Simulation summary

With band alignment in G0W0 (on r²SCAN's bands), we obtain for Ba3Sc2O6 (001) [I4/mmm] an Ev(CdTe) − Ev (G0W0, lowest-energy facet) of -1.11 eV, a G0W0 limiting barrier height from CdTe of -1.11 eV and a ΔEc relative to CdTe (G0W0, most stable surface) of 3.12 eV.

Calculations on La5Ge2Bi2 [Cmce] with r²SCAN+rVV10 yield a mass density of 7.23 g/cc, an E_compound − E_competing phases of 31 meV/atom, a cohesive energy of 4.88 eV/atom and a DOS at the Fermi level of 0.73 per eV per atom.

Calculations on Sc2PtSi [Amm2] with r²SCAN+rVV10 yield a K0 of 118 GPa.

With r2SCAN, we obtain for CaAu2Sn3 [C2/m] a mass density of 8.95 g/cc, an E_compound − E_competing phases of 55 meV/atom, a cohesive energy of 3.51 eV/atom and a DOS at the Fermi level of 0.37 per eV per atom.

Calculations on interstitial N in Pd3Te4 [C2/m] with r2SCAN yield a binding energy for single-N insertion of -2.87 eV, an excess volume of the cell with one added N atom over the pristine cell of 9.3 Å3 and a net spin moment change of the simulation cell after inserting one nitrogen atom of 0.00 Bohr magnetons.

With r2SCAN, we obtain for WNiP8 [P-31c] a K0 of 153 GPa.

With PBEsol, we obtain for La2BiTe [I41/amd] a K0 of 58 GPa.

With r2SCAN, we obtain for Ag2HgF5 [C2/c] a ΔEf of -1.4 eV/atom.

Calculations on the (221) surface of Ir3Al5 [C2/c] with r2SCAN yield a work function Φ of 4.5 eV.

With r²SCAN+rVV10, we obtain for VSi7As8S8 [P1] a mass density of 3.30 g/cc, an E_compound − E_competing phases of 142 meV/atom and a cohesive energy of 4.00 eV/atom.

Calculations on Sn2SiO6 [C2/c] with r2SCAN yield a ΔEf of -2.0 eV/atom.

With r2SCAN, we obtain for LiZrCu4 (100) [F-43m] a surface energy σ of 1.5 J m-2.

Calculations on Sc4CSb2 [I4/mmm] with r²SCAN+rVV10 yield a G-modulus of 48 GPa and an elastic modulus (E) of 122 GPa.

With r2SCAN, we obtain for Ti6PdZn [Pm-3] a ΔEf of -0.2 eV/atom.

With HSE06, we obtain for RbCr3O8 [C2/m] a theoretical smallest direct gap of 3.15 eV and a theoretical E_gap with SO coupling of 3.08 eV.

Calculations on the (2-10) surface of Ga5SnSb3Te [P1] with r²SCAN+rVV10 yield a surface energy σ of 0.7 J m-2.